Computed values

(101) face of low cristobalite (SiO2) bearing 4.9 F atoms per nm², etch step (*O)3SiF + CH3F(g) → (*O)2SiF2 + *OCH3 (CH3F breaking the Si-O back bond), 1.63 nm² surface cell | r2SCAN+rVV10 | calculated E_gap (thin slab, incl. surface states, before reaction) 7.07 eV | calculated thin-slab bandgap (transition state, surface states included) 3.10 eV | calculated Eg of the thin slab with adsorbed products, surface states included 6.35 eV